DFT results

Task: estimate the DFT (PBEsol) result for PtSbTe in Pmn21.
Answer: elastic Debye temperature θ_D 196.0 K

Task: estimate the HSE06 hybrid DFT result for Y2Mn2Ga in Cmmm.
Answer: elastic Debye temperature θ_D 273.2 K

Q: What does DFT (PBEsol) give for K3Mg2F7 in I4/mmm?
A: The elastic Debye temperature θ_D is 454.9 K.

Q: What does SevenNet-l3i5 (machine-learned potential) give for ZrPb3O8 in C222?
A: The elastic Debye temperature θ_D is 225.8 K.

Q: What does DFT (PBEsol) give for In2Ga2As3Sb in R3m?
A: The elastic Debye temperature θ_D is 256.1 K.

Task: estimate the MACE-MPA-0 (machine-learned potential) result for CuAlGaO4 in Imma.
Answer: elastic Debye temperature θ_D 522.5 K

Task: estimate the HSE06 hybrid DFT result for ZrZn5 in Cmmm.
Answer: elastic Debye temperature θ_D 350.7 K

Task: estimate the DFT (PBEsol) result for MnSbO2I in P21/m (remark: not the ground state).
Answer: elastic Debye temperature θ_D 214.3 K

Q: What does HSE12 give for ScPt2Ga in P4/mmm?
A: The elastic Debye temperature θ_D is 285.6 K.

Task: estimate the PET-MAD-S 1.6 (machine-learned potential) result for V4ReCu3As4 in I4mm.
Answer: elastic Debye temperature θ_D 317.0 K

Task: estimate the DFT (PBEsol) result for CaLaMg4 in Immm.
Answer: elastic Debye temperature θ_D 261.9 K

Q: What does HSE06 hybrid DFT give for Sc2PC in R-3m?
A: The elastic Debye temperature θ_D is 570.8 K.

Q: What does DFT (PBEsol) give for VRu2Zn in P4/mmm?
A: The elastic Debye temperature θ_D is 428.6 K.

Q: What does WC give for KRbNa2S2 in P4mm?
A: The elastic Debye temperature θ_D is 255.3 K.

Task: estimate the DFT (PBEsol) result for La2Zr2O5Te2 in I4/mmm.
Answer: elastic Debye temperature θ_D 328.7 K

Task: estimate the DFT (PBEsol) result for NbNi4Ga in C2/m.
Answer: elastic Debye temperature θ_D 396.7 K